Computed values

crystal & space group & system & method & remark & result \\
\hline
bare Mo(110) & - & 1,3-diisopropylimidazol-2-ylidene adsorbed, 1.12 nm² cell, gas at 10 Pa & transition-state theory on rev-vdW-DF2//r²SCAN+rVV10 & this method missed its lab check on desorption & log10 of the equilibrium fractional coverage by the intact molecule, ignoring reactions (250 °C) 0.0 \\
Pd(acac)2 adsorbed on α-cristobalite SiO2(101) with 4.9 single silanols per nm² & - & intact molecule, surface coverage 0.61 nm^-2 & rev-vdW-DF2//r²SCAN+rVV10 & the same calculation in r2SCAN+rVV10 missed its lab check & adsorption energy (negative if bound) -1.37 eV \\
In-Ga-O in the amorphous phase (In:Ga at. ratio 1:2) & - & Ga atom (bonded to 5 O at 1.85 to 2.03 Å), quenched sample no. 2, free of defects & r²SCAN & such values missed their lab check; a learned potential made the glass; the sign means little, as η is near 1 & quadrupole coupling C_Q of ⁷¹Ga 9.1 MHz; field-gradient asymmetry η 0.93 \\
partially F-terminated AlN(0001) (three F to every four top Al atoms) & - & Al atom (in AlCl2; bonded to 2 Cl, and to 2 F of the surface) of reacted AlCl3 (split into AlCl2 (on Al and F) and Cl (on Al)), adsorbed at an areal density of 1.00/nm² & r²SCAN on r²SCAN+rVV10 geometries & the slab has an unscreened polarization field; other products may be lower & Bader charge of Al (ground state) 2.46 e; Bader charge of Al (with the core hole, counting its charge) 2.78 e; adsorbate's gain of Bader electrons with the core hole (which overstates the charge transfer) 0.21 \\
near-interfacial interstitial H in a stack of nitrided SiO₂ on the polar faces of 4H-SiC & - & 1.0 Å into the 4H-SiC from interface 1, the Si face, (0001), of 4H-SiC against nitrided SiO2, bonded to 1 C + 1 Si at charge +1, bonded to 2 Si at charge -1, Fermi level at the VBM of 4H-SiC, against H2 molecules & HISS & one site in one model; not checked against measurements & formation energy (charge +1) -0.16 eV; formation energy (charge 0) 2.38 eV \\
amorphous form of InGaZnO₄ & - & O atom (neighbours Ga at 1.89 Å (which has 4 O), Zn at 1.95 Å (4 O), In at 2.30 Å (6 O), In at 2.50 Å (5 O); 3.98 Å from the defect) at an O vacancy (charge +2; the missing O was bonded to 3 In and 1 Zn; nearest metals In at 2.1 Å, Zn at 2.2 Å, In at 2.4 Å, In at 2.9 Å and Ga at 3.0 Å) & HSE06 ΔSCF on r²SCAN geometries & not checked against measurements; a learned potential made the glass; without the cell's charged background, about 0.2 eV higher per unit of positive charge & core-level O 1s binding-energy shift (relative to its element's mean in the defect-free film) 0.26 eV \\
SiH₃* → SiH₂* + H* on the Si-terminated C54-TiSi₂(111) surface & - & - & RPBE//rev-vdW-DF2 & - & activation barrier from the adsorbed reactant 0.16 eV \\
tetragonal (P42/nmc) Hf₀.₅Zr₀.₅O₂ with uncompensated O vacancies on 3.12% of the O sites & - & εxx = εyy = +2% referred to the polar phase's (111) plane, this phase's own lowest-energy orientation, one SQS realization, Hf₁₆Zr₁₆O₆₂ & PBEsol & the same calculation in r2SCAN+rVV10 missed its lab check; the tetragonal cell is distorted, and is tetragonal only on average; the atoms moved further after the cell was relaxed, which leaves some stress & mean static permittivity (at fixed strain) 31.8; static permittivity normal to the film (at fixed strain, with its fourfold axis at about 55° to the film's normal) 30.0; lowest principal static permittivity (at fixed strain) 20.2; middle principal static permittivity (at fixed strain) 36.2; highest principal static permittivity (at fixed strain) 38.9 \\
an interstitial N2 molecule in amorphous In-Ga oxide (In:Ga = 1:1) & - & at a site beside a void where it rests at charge 0 as an N2 molecule, with N bonded to In at 2.44 Å, and N bonded to In at 2.47 Å, Fermi level at the conduction band minimum, against N2 gas & HSE06 & a learned potential made the glass; not checked against measurements; without dispersion; one site in one model; includes a lasting rearrangement of the glass & formation energy (charge 0) 2.31 eV \\
CH₄(ads) on Si-terminated MoSi₂(112), tetragonal phase & - & - & optB88-vdW//rev-vdW-DF2 & the same calculation in rev-vdW-DF2 missed its lab check & adsorption energy (negative if bound) -0.18 eV \\
Ru & Fm-3m & Zn on Ru's site at the intrinsic stacking fault on (111) & r²SCAN (VASP) & this method missed its lab check; the reference site may not be converged & change in the fault energy per 1% of sites (estimated for a dilute random solution) 17.2 mJ/m² \\
S at the Σ7 (321)[-111] symmetric tilt grain boundary in fcc Ir & - & one solute atom per 0.83 nm² & r²SCAN & not checked against measurements & free-surface segregation energy from a substitutional site in bulk Ir (negative if bound) (solute left where the cleavage finds it) -4.01 eV \\
Si(111) with every top Si atom bearing a single Cl & - & etch step (*Si)3SiCl + Cl2(g) → (*Si)2SiCl2 + *SiCl (Cl2 breaking the Si-Si back bond), 1.15 nm² surface cell & RPBE//r²SCAN+rVV10 & not checked against measurements; a ligand bridges two atoms, which the equation doesn't show & reaction energy (from the separated reactants to the product) 2.48 eV \\
Rh & Fm3̄m & free-standing [110] nanowire (d = 0.96 nm), longitudinal transport at 300 K, 14 atoms per period & r²SCAN & not checked against measurements; magnetic here, unlike the bulk, perhaps spuriously; functionals differ widely on its moments & ballistic conductance 15.5 G₀; ballistic conductance per cross-sectional area 1.67 ×10¹⁵ S/m²; ratio to the bulk's ballistic conductance per area 0.722; ratio to the bulk's conductivity (at the same constant relaxation time) 0.569; share of the ballistic conductance in the majority spin channel 55 % \\
In-Zn-O in the amorphous phase (In:Zn at. ratio 1:1) & - & In atom (bonded to 6 O; 3.31 Å from the defect) at interstitial H (charge +1; as a hydroxyl; nearest metals In at 2.5 Å, In at 2.6 Å, In at 2.9 Å, In at 3.2 Å and Zn at 3.2 Å) & HSE06 on r²SCAN geometries & such values missed their lab check, which had only other elements; a learned potential made the glass; includes a lasting rearrangement of the glass; the sign means little, as η is near 1 & quadrupole coupling C_Q of ¹¹⁵In -93 MHz \\
intermediate in the aqueous cleavage of the Si-O bond of SiF2-O in the ring SiF2O(SiH2O) (a cluster model of strained SiO2) by acid hydrolysis with H3O⁺ & - & 3 further explicit waters, etchant at 1 mol/L, associative path; at this point: adduct & B3LYP-D4/C-PCM & - & Si-O distance (bond to the leaving group) 1.841 Å \\
amorphous In-Ga-Zn-O (In:Ga:Zn = 1:1:2) & - & Zn atom (bonded to 3 O; 3.09 Å from the defect) at an O vacancy holding one H (charge -1; as H on metal; the missing O was bonded to 1 In, 1 Ga and 2 Zn; nearest metals Zn at 2.1 Å, In at 2.3 Å, Zn at 2.3 Å, Ga at 2.5 Å and Ga at 3.4 Å) & HSE06 on r²SCAN geometries & such values missed their lab check; a learned potential made the glass; metals trap two of the electrons, and in HSE06 such forms are almost never as stable as charge +1; includes a lasting rearrangement of the glass & quadrupole coupling C_Q of ⁶⁷Zn 53.8 MHz \\
monoclinic ZrO2 & P21/c & vacancy on O's site, fourfold O site, charge +2 & r²SCAN & a lower structure may have been missed; this charge state may not be the stable one & distance from the vacant site to O (the nearest O) 2.23 Å; distance from the vacant site to O (the 2nd nearest O) 2.32 Å; distance from the vacant site to Zr (the 2 nearest Zr) 2.36 Å; distance from the vacant site to Zr (the 3rd nearest Zr) 2.42 Å; distance from the vacant site to Zr (the 4th nearest Zr) 2.44 Å; distance from the vacant site to O (the 3rd nearest O) 2.50 Å \\
monoclinic HfO₂ & - & nitrogen substitutional on oxygen adjacent to a nitrogen substitutional on oxygen, charge +3, spin 1/2, on the O site with 3 Hf at a mean 2.08 Å and the O site with 3 Hf at a mean 2.08 Å, about C1 symmetry, nucleus: N with 1 N at 1.18 Å and 3 Hf at 2.33 to 2.84 Å, part of the defect and with the most spin, mean of 2 alike & HSE06 & - & isotropic ¹⁴N hyperfine coupling a 6.40 MHz; axial ¹⁴N hyperfine coupling b (A∥ = a + 2b) 21.9 MHz; quadrupole coupling eQVzz/h of ¹⁴N 4.14 MHz; field-gradient asymmetry η 0.07; net spin on the atom (in its Voronoi cell) 0.397 electrons; net s spin on the atom (in its PAW sphere) 0.006 electrons \\
Y-doped InGaZnO₄ (R3m, 25% of Zn sites substituted, 3.1×10²¹ cm⁻³) & - & crystal with separate Ga and Zn layers, neutral dopants in a periodic supercell, undoped r2SCAN lattice parameters, without SOC & TASK on r²SCAN geometries & not checked against measurements & dopant scattering potential for electrons (rms matrix element times cell volume, between states 1.12 Å⁻¹ apart and 2.69 eV from the band edge) 33 eV Å³ \\
fluorite-type CoSi2 & Fm-3m & Sb on Co's site & PBEsol & not checked against measurements & isotropic principal value of the elastic dipole (positive if it expands the crystal) 25.1 eV \\
bare Ni(110) following hydrogen adsorption, 23.6 × 10¹⁴ cm⁻² H added & - & reaction 1/2 H2(g) → H(surface), 0.68 nm² surface cell & r²SCAN+rVV10 & this method missed its lab check; its electronic state is in doubt & mean reaction energy (from zero up to this coverage) -0.42 eV; mean reaction energy (from 17.7 per nm² up to this coverage) -0.22 eV \\
W5Si3 & I4/mcm & W on Si's site paired with one Si vacancy & PBEsol & the same calculation in r2SCAN missed its lab check on diffusion in compounds & effective formation energy (stoichiometric crystal at 300 °C) 1.47 eV \\
In-Ga-O in the amorphous phase (In:Ga at. ratio 3:1) & - & O atom (neighbours In at 2.05 Å (which has 4 O), In at 2.11 Å (6 O), In at 2.13 Å (4 O); 2.97 Å from the defect) at an O vacancy holding one H (charge -1; as H on metal; the missing O was bonded to 2 In and 1 Ga; nearest metals In at 2.0 Å, In at 2.0 Å, In at 3.4 Å, In at 3.4 Å and In at 3.5 Å) & HSE06 ΔSCF on r²SCAN geometries & not checked against measurements; a learned potential made the glass; metals trap two of the electrons, and in HSE06 such forms are almost never as stable as charge +1; without the cell's charged background, about 0.2 eV higher per unit of positive charge & core-level O 1s binding-energy shift (relative to its element's mean in the defect-free film) -0.72 eV \\